| Formula | Space group | System | Functional | Result |
|---|---|---|---|---|
| Sc8C5 | C2/m | - | r2SCAN+D3(BJ)-ATM | density of states within about 0.4 eV of the Fermi level 0.495 states/eV per atom |
| MoZr3HfC5 | R3m | - | BEEF-vdW | density of states within about 0.4 eV of the Fermi level 0.248 states/eV per atom |
| Rh4ZrLa2Sb3 | P-4m2 | Pb_Sb (5-fold site), substituted fraction x = 1/9 | r2SCAN | density of states within about 0.4 eV of the Fermi level 0.686 states/eV per atom |
| Al2Cr | Cmcm | neutral V_Al (next to 10 Al and 4 Cr), 48-atom host supercell | BEEF-vdW | density of states within about 0.4 eV of the Fermi level 0.482 states/eV per atom; spin polarisation near the Fermi level 0.35 %; net spin moment of the cell 0.120 μB; largest spin moment on one atom 2.181 μB |
| Sn6InCuAu4 | P1 | neutral V_Sn (next to 3 Au and 1 Cu), 24-atom host supercell | PBEsol | density of states within about 0.4 eV of the Fermi level 0.411 states/eV per atom |
| Ca2Pt4CuGe3 | P-4m2 | - | r2SCAN | density of states within about 0.4 eV of the Fermi level 0.465 states/eV per atom |
| CrV3Zr2 | R-3m | - | rVV10 | density of states within about 0.4 eV of the Fermi level 1.398 states/eV per atom |
| TiTa3C3Si | Cm | neutral V_C (next to 4 Ta and 1 Ti), 24-atom host supercell | r2SCAN | density of states within about 0.4 eV of the Fermi level 0.358 states/eV per atom |